Formula & Space group & Theory & Formation energy per atom [eV per atom] \\
\hline
orthorhombic CdHg2STe2 & C222, No. 21 & HSE & -0.24 \\
orthorhombic Ca3SnSe4 & Cmmm, No. 65 & r²SCAN & -1.82 \\